DFT results

hexagonal K3BaVS5 (P6_3mc, #186) was studied in hybrid DFT (HSE06), where its calculated lowest direct bandgap equals 0.91 eV.